monoclinic As2Fe2Mg in P2/c
functional: r2SCAN
ΔE = E(FM) − E(lowest order, noncollinear included): 82 meV per magnetic atom